Calculated properties

We ran RPBE on the (11-20) surface plane of WCo (space group P-6m2) (4.0 Å thick) and found that its calculated bandgap energy is 0.00 eV.

We ran GGA-PBEsol on the (11-20) surface of ScGaZnO4 (space group R3m) (8.2 Å film) and found that its calculated bandgap energy is 2.53 eV.

When the (010) surface plane of Y2Re2AlSb (space group Amm2) (6.3 Å thick) is calculated with GGA-PBEsol, the calculated bandgap energy is 0.00 eV.

We ran HSE06@PBE on the (11-20) surface plane of In2AlP3 (space group P3m1) (4.1 Å thick) and found that its calculated bandgap energy is 2.64 eV.

When the (0001) surface plane of elemental magnesium (space group R-3m) (13.1 Å thick) is calculated with DFT-LDA, the calculated bandgap energy is 0.00 eV. In experiments on bulk Mg (hex, P63/mmc), the band gap is 0 eV (a metal, no gap).

We ran GGA-PBE on the (100) surface plane of orthorhombic ruthenium ditelluride (5.3 Å thick) and found that its calculated bandgap energy is 0.00 eV. When bulk RuTe2 (phase not stated) is measured, the band gap is 0.25 eV (thermal gap).

We ran DFT-LDA on a (100) film of GeTe (about 12 Å thick) and found that its calculated bandgap energy is 0.67 eV.

When an ultrathin sheet of ordered Ta0.5Nb0.5STe is calculated with PBE+rVV10L, the calculated bandgap energy is 0.00 eV.

We ran HSE on Sn3SiGeC3 (space group R3m) and found that its calculated bandgap energy is 0.22 eV.

When YScSi3N4O3 (space group Cmm2) is calculated with HSE, the calculated bandgap energy is 3.87 eV.

When 15R-ZnS (space group R3m) is calculated with GGA-PBEsol, the calculated bandgap energy is 2.12 eV. Experiment gives ZnS (β, F-43m) a band gap of 3.54 eV (300 K).

When CaMgSe2 (space group P4/mmm) is calculated with r²SCAN, the calculated bandgap energy is 1.92 eV.

We ran GGA-PBEsol on HfTi3O8 (space group P3m1) and found that its calculated bandgap energy is 3.49 eV.

When a sheet of MgP2SnS6 (space group C2) (1 layer) is calculated with HSE06@PBE, the calculated bandgap energy is 2.60 eV.

When ordered In0.5Ga0.5S0.75Se0.25 (space group Pm) is calculated with HSE06@PBE, the calculated bandgap energy is 1.78 eV.

When ordered SnS1.5Se0.5 (space group C2/m) is calculated with HSE06@PBE, the calculated bandgap energy is 1.53 eV.

We ran GGA-PBE on Ga2Al2SiO8 (space group Cm) and found that its calculated bandgap energy is 3.16 eV.

When the (001) surface plane of rocksalt strontium monoxide (15.4 Å thick) is calculated with HSE06@PBE, the calculated bandgap energy is 3.84 eV. When bulk SrO (Fm-3m) is measured, the band gap is 5.7 eV.

When InGaSSe (space group P3m1) is calculated with MS2, the calculated bandgap energy is 0.89 eV.

We ran GGA-PBE on Li4TeSeO8 (space group Amm2) and found that its calculated bandgap energy is 2.56 eV.

When an ultrathin sheet of ordered InSbTe0.5Se2.5 is calculated with r²SCAN, the calculated bandgap energy is 0.84 eV.

When InGa5N6 (space group Cm) is calculated with optB86b-vdW, the calculated bandgap energy is 1.24 eV.

When the (100) surface of rutile TiO2 (space group P42/mnm) (11.5 Å film) is calculated with HSEsol, the calculated bandgap energy is 3.54 eV. When bulk TiO2 (rutile, P42/mnm) is measured, the band gap is 3.0 eV.

We ran PW91 on PtPd5Si3 (space group Amm2) and found that its calculated bandgap energy is 0.00 eV.

When a (010)-oriented film of Ga3Sn (approximately 8 Å thick, indexed in the unit cell of the ordered structure) is calculated with GGA-PBEsol, the calculated bandgap energy is 0.00 eV.

When a sheet of Hf2SSe2Te (space group Pm) (1 layer) is calculated with rev-vdW-DF2, the calculated bandgap energy is 0.00 eV.

When MoSTe (space group R3m) is calculated with RPBE, the calculated bandgap energy is 0.38 eV.

When the (11-20) surface plane of Al2NP (space group P3m1) (5.2 Å thick) is calculated with HSE, the calculated bandgap energy is 2.30 eV.

When 3R-indium(II) selenide is calculated with HSE06@PBE, the calculated bandgap energy is 0.85 eV. As measured, it has a band gap of 1.29 eV (γ).

We ran GGA-PBE on antipolar orthorhombic hafnium(IV) oxide and found that its calculated bandgap energy is 4.07 eV. In experiments on HfO2 (monoclinic, P21/c), the band gap is 5.7 eV.

When Zn2SeTe (space group P3m1) is calculated with PBE0, the calculated bandgap energy is 2.24 eV. Experiment gives ZnSe0.5Te0.5 (alloy, F-43m) a band gap of 2.3 eV.

When cesium strontium bromide (space group Pnma) is calculated with GGA-PBEsol, the calculated bandgap energy is 4.57 eV.